formula & functional & remark & result \\
\hline
Cu diffusion along the Σ5 (310)[001] symmetric tilt grain boundary in fcc Al & DFT (PBEsol) & the same calculation in r2SCAN missed its lab check & substitutional Cu energy relative to the most stable Cu site there 0.19 eV; E(Cu_Al + V_Al pair) − E(most stable Cu state there) 0.57 eV; E(Cu interstitial or interstitialcy) − E(most stable Cu state there) 0.00 eV \\
intragranular diffusion of Cu in bulk Ru & rev-vdW-DF2 & the same calculation in r2SCAN missed its lab check & substitutional Cu energy relative to the most stable Cu site there 0.00 eV; E(Cu_Ru + V_Ru pair) − E(most stable Cu state there) 2.67 eV \\